Computed values

Calculations on GeSi4C5 [I-4m2] (on the lattice of SnSi4C5) with hybrid DFT (HSE06) yield a calculated minimum vertical band gap of 2.520 eV.
Calculations on YSH [P-6m2] with hybrid DFT (HSE06) yield a calculated minimum vertical band gap of 3.075 eV.
Calculations on CaB2GeO6 [#148] with HISS yield a calculated minimum vertical band gap of 8.048 eV.
Calculations on KCuCl2 [#122] (-1.5% biaxial strain in the (001) plane) with DD-RSH-CAM yield a calculated minimum vertical band gap of 5.383 eV.
Calculations on Sr2GeSe3 [#164] with hybrid DFT (HSE06) yield a calculated minimum vertical band gap of 2.242 eV.
Calculations on LaCuO2 [#51] with hybrid DFT (HSE06) yield a calculated minimum vertical band gap of 2.114 eV and a harmonic average of the effective mass of holes over crystal directions of 0.991 m_e.
With DFT (LDA), we obtain for hexagonal Ga2S3 a calculated minimum vertical band gap of 1.620 eV. Experiment gives Ga2S3 (Cc) a band gap of 3.4 eV.
With mBJ, we obtain for CdZn3S3Te [Cm] (-1.5% uniaxial strain along [100]) a calculated minimum vertical band gap of 1.621 eV.